Computed values

When In₄GaNSb₄ (space group R3m) is calculated with GGA-PBEsol, the lowest q = 0 optical phonon frequency ν_opt (minus sign if imaginary) is 23.68 1/cm. We ran r2SCAN+rVV10 on L12 Mn3Ge (space group Pm-3m) and found that its ΔH_f is -0.12 eV per atom.